Calculations on a substrate-free ZrO2 film 6 cation layers thick, cut parallel to the (001) plane of the monoclinic P21/c crystal (2×1 cell, bare, doped with 2 Sc for Zr and 1 O vacancy per 54 Å² cell, dopants in the second cation layer) with r2SCAN on r2SCAN+rVV10 geometries (remark: not checked against measurements; includes a move of the O vacancy to the surface) yield a Sc solution energy with bixbyite Sc2O3 as source and monoclinic ZrO2 as sink of 0.359 eV per Sc and a doping-induced change in the vacuum level difference (dopant-side surface minus opposite surface) of -1.36 eV.
Calculations on monoclinic (P21/c) HfO2 with Y on 3.12% of the cation sites and F on 1.56% of the anion sites (stress-free, one quasi-random Hf31YO63F cell) with HSE06 (remark: not checked against measurements) yield a calculated band gap (counting any defect levels) of 5.8 eV.
Calculations on a (001)-oriented SrTiO3/SrZrO3 perovskite superlattice (1 and 3 cation planes in turn, stress-free) with PBEsol (remark: not checked against measurements) yield an energy with respect to 0.25 SrTiO3 + 0.75 SrZrO3 in their perovskite phases of 46.8 meV per formula unit.
Calculations on a Li_Ga-Fe_Ga pair in wurtzite GaN (charge 0, spin 5/2, about C1 symmetry, nucleus: Ga with 4 N at 1.94 to 1.95 Å, 3.21 Å from the atom with the most spin) with DD-PBE0 on HSE06 geometries (remark: the ground state is unsure; may be spin-contaminated; the isotropic part lacks core polarization) yield an isotropic hyperfine parameter a(⁶⁹Ga) of 18.3 MHz and a ⁶⁹Ga anisotropic hyperfine parameter b (A∥ = a + 2b) of 1.85 MHz.
Calculations on the gas-phase dissociative ionization e⁻ + GaCl3(NCMe) → GaCl2(NCMe) + Cl⁺ + 2 e⁻ (NCMe: acetonitrile) with CCSD(T)//ωB97X-D3(BJ) (remark: not checked against measurements) yield a 0 K thermochemical threshold energy of 17.39 eV.
With r2SCAN, we obtain for an O atom (bonded to 1 In and 2 Ga; 3.28 Å from the defect) at an O vacancy holding two H (charge +2; as one H on metal and a hydroxyl; the missing O was bonded to 1 In and 2 Ga; nearest metals Ga at 1.9 Å, In at 1.9 Å, Ga at 3.1 Å, Ga at 3.2 Å and Ga at 3.6 Å) in amorphous oxide with a metal composition of In:Ga:Zn = 2:3:1 (remark: not checked against measurements; a learned potential made the glass; includes a lasting rearrangement of the glass; without the cell's charged background, about 0.2 eV higher per unit of positive charge; with the core hole its sign may differ) an initial-state ΔBE(O 1s) vs. the O mean in the defect-free film of 0.53 eV and an initial-state O 1s core-level binding energy shift relative to the same atom in the defect-free structure of 0.19 eV.
With ωB97M-V//r2SCAN+rVV10, we obtain for the reaction Mn* + 2 Cl* + 2 NMe3(g) → Mn vacancy + MnCl2(NMe3)2(g) at a top Mn atom (originally bonded to 5 Cl) on MnCl2(10-14) (1.58 nm² cell) (remark: not checked against measurements) an energy change of the overall reaction per etched atom of 0.67 eV.
With LAK on r2SCAN geometries, we obtain for an O atom (bonded to 3 In; 3.47 Å from the defect) at interstitial H (charge +1; as a hydroxyl; nearest metals Zn at 2.5 Å, In at 2.6 Å, In at 2.6 Å, In at 3.3 Å and Zn at 3.4 Å) in amorphous In-Ga-Zn oxide (In:Ga:Zn = 4:1:1) (remark: such values missed their lab check; a learned potential made the glass) a ¹⁷O quadrupolar coupling constant C_Q of 4.88 MHz.